{"compound": "monoclinic HfO2", "space_group": "#14", "system": "Y_Hf-Y_Hf complex, charge -1, spin 1/2, about C1 symmetry, nucleus: Hf with 7 O at 2.05 to 2.21 Å, 2.09 Å from the atom with the most spin", "method": "PBEsol on HSE06 geometries", "remark": "a lower, rearranged state exists; the isotropic part lacks core polarization", "¹⁷⁷Hf isotropic hyperfine parameter a_iso [MHz]": -15.7, "¹⁷⁷Hf anisotropic hyperfine parameter b (A∥ = a + 2b) [MHz]": -0.41}